{"compound": "SnZn₂As₃", "space_group": "Cc", "method": "DFT-r2SCAN", "average DOS within approximately ±0.4 eV of the Fermi level [states/eV per atom]": 0.382}